Calculated properties

Compound & Symmetry & System & Method & Remark & Result \\
\hline
F/Si(100)-(2×1) (1 ML, one F per dimer atom) & - & C atom (bonded to 3 H and N; C-N 1.47 Å; one of 2 alike) of intact adsorbed Sn(NMe2)4, coverage 0.85 per nm² & r2SCAN ΔSCF on r2SCAN+rVV10 geometries & not checked against measurements; at best metastable, as a reacted form is lower & ΔE$_{B}$(C 1s) vs. gas-phase Sn[N(CH3)2]4 (C bonded to 3 H and N) 0.73 eV; C 1s core-level shift in the initial-state approximation, referenced to C bonded to 3 H and N in gaseous tetrakis(dimethylamino)tin 2.40 eV; final-state (screening) part of the C 1s shift relative to C bonded to 3 H and N in gaseous Sn(NMe2)4 -1.67 eV \\
gas-phase ligand exchange NiCp(NO) + Al(CH3)3 → Ni(CH3)(NO) + Al(CH3)2Cp & - & - & ωB97X-D3(BJ) & spin-contaminated & change in entropy from reactants to products at 298 K and 1 bar 32.0 J/(mol K); ΔZPVE from reactants to products -2.9 kJ mol⁻¹ \\
gas-phase ligand exchange TaH3Cp2 + AlH3 → TaH4Cp + AlH2Cp & - & - & PW6B95-D3(BJ)//ωB97X-D3(BJ) & not checked against measurements & enthalpy change of the reaction at 298 K 185.9 kJ mol⁻¹ \\
the gas-phase protolysis IrF6 + CH3C(O)OH → Ir(CH3C(O)O)F5 + HF & - & - & ωB97M-V//ωB97X-D3(BJ) & this method missed its lab check on activation energies; strong spin-orbit coupling is left out & ΔH‡(298 K) from separated reactants on the quartet surface 102.8 kJ mol⁻¹ \\
otherwise clean Si0.75Ge0.25(001)-2×1 & - & band of the bend of SiH bonded to three Si (2 modes per cell) at the reacting site before the step Cl* + H* → HCl(g) (at the two atoms of one dimer (Si-Cl and Si-H)), 2.4 nm² cell & r2SCAN+rVV10 & - & minimum harmonic wavenumber among the band's modes 604 cm⁻¹; harmonic wavenumber of the highest mode in the band 624 cm⁻¹ \\
gaseous RuOF & - & name: fluorooxoruthenium & binary-encounter-Bethe (BEB) theory on G0W0 levels//ωB97X-D3(BJ) & not checked against measurements; a ground state's spin is unsure & total electron impact ionisation cross-section at 10 eV 0.0830 Å²; total electron impact ionisation cross-section at 12 eV 0.485 Å²; total electron impact ionisation cross-section at 15 eV 1.21 Å²; total electron impact ionisation cross-section at 20 eV 2.89 Å²; total electron impact ionisation cross-section at 30 eV 5.24 Å²; total electron impact ionisation cross-section at 50 eV 7.39 Å² \\
reaction Co(iPr-amd)2* → Co(CH3CH(CH3)NC(CH3)NC(CH3)CH3)(iPr-amd)* + H* on Co/Si-terminated CoSi(100) precovered with 5.1 Cl per nm² & - & 1.56 nm² cell, iPr-amd: N,N'-diisopropylacetamidinate & harmonic transition-state theory on rev-vdW-DF2 & this method missed its lab check on clean surfaces' barriers; includes a transfer of charge that depends on the cell, and is probably overstated; may be too fast, as any rise to the separated fragments isn't counted & log10 of the rate constant of the forward reaction in s⁻¹ at 200 °C 1.5; log10 of the rate constant of the forward reaction in s⁻¹ at 300 °C 3.2; log10 of the rate constant of the forward reaction in s⁻¹ at 400 °C 4.5 \\
a-InGaZnO$_{4}$ cooled at a rate of 3 × 10¹² K/s & - & O atom (bonded to 1 In, 1 Ga and 1 Zn; to 1 In, 1 Ga and 2 Zn without the defect; 3.34 Å from the defect) at an O vacancy with one H 2.2 Å away (charge -1; as H on metal; the missing O was bonded to 1 In, 1 Ga and 2 Zn; the metals nearest to the vacant site are Ga at 1.7 Å, Zn at 1.8 Å, Zn at 2.3 Å, In at 2.4 Å and Zn at 2.9 Å) & LAK on r2SCAN geometries & such values missed their lab check; a learned potential made the glass; metals trap two of the electrons, and in HSE06 such forms are almost never as stable as charge +1 & nuclear quadrupole coupling constant C_Q of ¹⁷O 4.19 MHz \\
reaction Al(CH3CH(CH2)CH3)3* → Al(CH3CH(CH2)CH3)2* + CH3CH(CH2)CH3* on Al/Ni-terminated NiAl(110) precovered with 1.8 dmap per nm² & - & 1.64 nm² cell, dmap: 1-dimethylamino-2-propoxide & harmonic transition-state theory on optB88-vdW//rev-vdW-DF2 & the same calculation in rev-vdW-DF2 missed its lab check on clean surfaces' barriers; the layer rearranges into a higher form than its reference, and a lower one may exist; the search may have missed a lower arrangement of the layer; may be too fast, as any rise to the separated fragments isn't counted & log10 of the rate constant of the forward reaction in s⁻¹ at 200 °C 4.1; log10 of the rate constant of the forward reaction in s⁻¹ at 300 °C 5.2; log10 of the rate constant of the forward reaction in s⁻¹ at 400 °C 6.0 \\
molybdenum nitride MoN & #62 & solute Be atoms, rich limits set by the pure elements or spontaneous vacancies, ignoring other compounds & RPBE on r2SCAN geometries & not checked against measurements; the perfect host can distort, which makes this less sure; this route is in doubt & equilibrium E$_{a}$ for interstitial diffusion from the ground-state site, Mo-rich 4.54 eV; equilibrium E$_{a}$ for interstitial diffusion from the ground-state site, N-rich 4.98 eV \\
RhSi thermal ALD with sequential Rh(CH$_{2}$CHCH$_{2}$)$_{3}$ and Si$_{2}$H$_{6}$ pulses on Si-terminated RhSi(011) (MnP-type cell with b < a < c) & - & doses: 10 Pa for 2 s then 100 Pa for 10 s, with 5 s purges & a mean-field microkinetic model on optB88-vdW//rev-vdW-DF2 (worse than guessing on published processes) & this model missed its lab check; depends on steps whose barriers are unknown; growth from the precursor alone may be false; the precursor already loosens a ligand as it lands; the model has no sink for the precursor's carbon, so any that stays limits growth; the window has gaps; near this end, the deposit may be partly another silicide or the metal & lowest deposition temperature within the ALD window, scanned from 50 to 400 °C 50 °C \\
o-HfO$_{2}$ & #29 & nitrogen atom occupying an oxygen lattice site neighboring a strontium atom occupying a hafnium lattice site, charge +1, at a 3-fold site of O, C1 symmetry, local vibrational mode: the only one & RPBE at r2SCAN's lattice & its lab check passed, but had no case like this; the structure may be metastable in r2SCAN & harmonic wavenumber ν̃ 913 cm⁻¹ \\
conversion of singlet octahedral [MgBr(H$_{2}$O)$_{5}$]⁺ to singlet trigonal bipyramidal [MgBr(H$_{2}$O)$_{4}$]⁺ in aqueous solution & - & balanced by liquid water & r2SCAN-D4/SMD//B3LYP-D4 with no outer waters & not checked against measurements & standard Gibbs energy change at 25 °C 15.1 kJ mol⁻¹ \\
α-cristobalite SiO$_{2}$(101) surface with 4.9 single silanols/nm² & - & etch step (*O)SiF3 + HCl(g) + NH3(g) → *OH + NH3(g) + SiClF3(g) (HCl breaking the last Si-O back bond, with NH3 as the proton's relay; once the site has reacted with 2 HF), 1.63 nm² cell & HSE06-D3(BJ)//r2SCAN+rVV10 with a ωB97M-V cluster correction & not checked against measurements; a better way to the gas may need less & total desorption energy of the two gaseous products 1.10 eV \\
amorphous oxide with a metal composition of In:Ga:Zn = 1:3:6 & - & Zn atom (with a share of the trapped electrons; neighbours O at 1.98, 2.09 and 2.12 Å; nearest metal Zn at 2.55 Å; 1.58 Å from the defect) at an O vacancy (charge 0; the missing O was bonded to 1 In, 1 Ga and 2 Zn; nearest metals Zn at 1.6 Å, Zn at 1.7 Å, In at 2.2 Å, Ga at 2.4 Å and Zn at 2.8 Å) & HSE06 ΔSCF on r2SCAN geometries & not checked against measurements; a learned potential made the glass & Zn 2p XPS binding energy shift vs. the mean over Zn atoms in the defect-free film -0.13 eV \\
third intermediate along the aqueous HF$_{2}$⁻ etching pathway of SiGe, modeled as Si-Ge bond cleavage in the SiH$_{2}$(GeH$_{3}$)-GeH$_{3}$ cluster & - & 6 further explicit waters, etchant at 1 mol/L, associative path; at this point: with the bond broken and a new group on the center & ωB97M-V/SMD//B3LYP-D4 & - & IAO net charge q(Si) of the central atom 0.98 e; IAO atomic charge on the departing Ge atom -0.40 e \\
reaction Al(C2H5)3* → Al(C2H5)2* + C2H5* on Al-terminated γ-TiAl(110) precovered with 6.6 C2H5 per nm² & - & 1.37 nm² cell & harmonic transition-state theory on r2SCAN+rVV10//rev-vdW-DF2 & the same calculation in rev-vdW-DF2 missed its lab check on clean surfaces' barriers; the barrier may be too high, as the path starts above the reactants' lowest state; the saddle has no imaginary mode on a rigid slab; the surface itself rearranges; the layer rearranges into a higher form than its reference, and a lower one may exist; may include a further rebuilding of the surface; the slab's lower magnetic state isn't used; may be too fast, as any rise to the separated fragments isn't counted & log10 of the reactive sticking probability at 300 °C, assuming no blocking by the layer -28.9 \\
sapphire (Al$_{2}$O$_{3}$) & - & lanthanum atom occupying an aluminum lattice site neighboring the oxygen self-interstitial, charge +1, spin 1/2, about C1 symmetry, nucleus: O with 1 O at 1.32 Å, 1 Al at 1.78 Å and 1 La at 2.56 Å, part of the defect and with the most spin & r2SCAN on HSE06 geometries & in a test radical the isotropic part was over 25% off the all-electron value & ¹⁷O isotropic hyperfine coupling constant -57.3 MHz; ¹⁷O anisotropic HFCC A$_{aniso}$ (A∥ = A$_{iso}$ + 2A_aniso) -82.1 MHz \\
gaseous TiCl4(py) & - & name: tetrachloro(pyridine)titanium & binary-encounter-Bethe (BEB) theory on G0W0 levels//ωB97X-D3(BJ) & not checked against measurements & electron-impact ionisation rate coefficient for Maxwellian electrons at kT = 2 eV 6.5e-16 m³/s; electron-impact ionisation rate coefficient for Maxwellian electrons at kT = 3 eV 6e-15 m³/s; electron-impact ionisation rate coefficient for Maxwellian electrons at kT = 5 eV 4.1e-14 m³/s; electron-impact ionisation rate coefficient for Maxwellian electrons at kT = 10 eV 2.1e-13 m³/s \\
gaseous Hg2I4 in the saturated vapor over solid HgI2 & - & layered structure, space group P42/nmc, 2 formula units per primitive cell & rev-vdW-DF2 & this method missed its lab check on differences between like compounds; melting and decomposition are ignored; the volume may be wrong, to judge by measurements; this functional's sublimation energies depend on the pseudopotentials & mole fraction in the saturated vapor at a total pressure of 1 Torr 2.3e-05 \\
zinc-blende InP & F-43m & Rh on In's site, net spin 2 μB at charge 0 and 3 μB at charge -1 & HISS & the spin is unsure; from an extrapolated curve; such barriers missed their lab check, and real ones can be far lower & hole capture barrier E$_{b}$ (classical, CCD, initial charge state q = -1) 0.33 eV \\
reaction TiCpCl3(g) + 7/6 Si3H8(g) → TiSi2(s) + 3/2 SiCl2(g) + 5/2 C2H2(g) + 14/3 H2(g) & - & - & ωB97M(2) with measured sublimation enthalpies and rev-vdW-DF2's formation energy of the solid & the same calculation in ωB97M-V missed its lab check & 298 K reaction enthalpy 6.65 eV \\
B3 AlAs & - & rhenium atom occupying an aluminum lattice site & HSE06 hybrid DFT & - & no-phonon line energy for electron trapping by the defect in charge state +1 1.35 eV; relaxation energy for electron capture in charge state +1 0.10 eV; E$_{em}$ (radiative e⁻ capture, initial charge +1) 1.24 eV; full width at half maximum of the emission band at 300 K for electron capture at charge +1 0.17 eV \\
amorphous Ga-Zn-O with Ga:Zn = 1:5 & - & O atom (neighbours Zn at 1.96 Å (which has 4 O), Zn at 1.97 Å (4 O), Zn at 2.04 Å (4 O), Zn at 2.05 Å (4 O)), defect-free, quenched sample 6, 1 eV broadening, energy scale calibrated to ZnO's measured peak & r2SCAN with half a core hole & such values missed their lab check; a learned potential made the glass & E$_{onset}$ (O K-edge, σ = 0.25 Mb) 531.93 eV; intensity-weighted mean energy of the O K-edge absorption (528–548 eV) 538.65 eV; energy position of peak 1 of 3 in the O K-edge X-ray absorption near-edge structure 535.2 eV; absorption peak position E$_{peak}$ at the O K edge (peak 2 of 3) 541.4 eV; energy of the 3rd of 3 absorption maxima at the oxygen K edge 543.7 eV \\